Simulation summary

When the scandium zinc indium oxide ScZnInO4 (Imma, no. 74) is calculated with evGW0@r2SCAN, the calculated electronic band gap is 4.28 eV.

When Zr2SnGeO8 (Cmmm, no. 65) is calculated with r²SCAN, the crystallographic density D_x is 5.871 g/cm³, the mean distance to the closest neighbouring atom is 1.980 angstrom, the lattice parameter a is 6.674 angstrom, the lattice constant b is 6.756 angstrom, the lattice constant c is 6.295 angstrom and the mean distance d_avg of the 6 nearest atoms from the Zr site is 2.092 angstrom.

We ran r²SCAN on the tantalum niobium germanide TaNbGe (Fmmm, no. 69) (constrained to the TaNbSi lattice) and found that its mean distance to the closest neighbouring atom is 2.608 angstrom and its mean distance d_avg of the 10 nearest atoms from the Ge site is 2.623 angstrom.

We ran M06-SX on BaZnO2 (Cmcm) (-1% biaxial strain in the (001) plane) and found that its calculated electronic band gap is 4.30 eV.